Formula	Symmetry	System	Method	Remark	Result
InHS	P-1	neutral In vacancy, 24-atom cell, from the pure elements	vdW-DF-cx	doubtful: it includes the strain energy of another functional's geometry	formation energy 2.53 eV
Ag<sub>4</sub>Zn<sub>2</sub>Sn<sub>2</sub>S<sub>2</sub>Te<sub>5</sub>I	No. 1	near configuration	hybrid DFT (HSE06)	-	calculated largest gap near E<sub>F</sub> 0.717 eV; calculated E<sub>LUMO</sub> − E<sub>HOMO</sub> 0.717 eV
Ag2SnBiTe4	P2/m	-	DFT (r2SCAN)	-	a-axis length 7.449 angstrom; lattice constant b 4.339 angstrom; c 7.550 angstrom
PtCu<sub>4</sub>Ni<sub>2</sub>	No. 2	-	DFT (r2SCAN)	-	mean separation ⟨d⟩ between copper and its 12 closest neighbors 2.553 angstrom
CsKS	No. 129	neutral V<sub>Cs</sub> defect, 24-atom cell, chemical potentials of the pure elements	DFT (r2SCAN)	-	formation energy 3.08 eV
rhombohedral BaBiO<sub>3</sub>	-	Mg<sub>Bi</sub> defect (site 1 of 2), dopant: Mg, 25%	DFT (r2SCAN)	-	a-axis length 5.989 angstrom; c 14.70 angstrom; mean distance between the dopant and its 6 nearest neighbours 2.118 angstrom; atomic volume change ΔΩ/Ω<sub>0</sub> -8.150 %
Sr2CN2F2	P-3m1	(11-20) surface, 8.0 Å film	hybrid DFT (HSE06)	-	surface energy σ 0.54 J m⁻²
CdZnS2	I-4m2	Te substituting for S (next to 2 Cd and 2 Zn), 1 in 16	hybrid DFT (HSE06)	-	calculated largest gap near E<sub>F</sub> 2.019 eV; calculated E<sub>LUMO</sub> − E<sub>HOMO</sub> 2.019 eV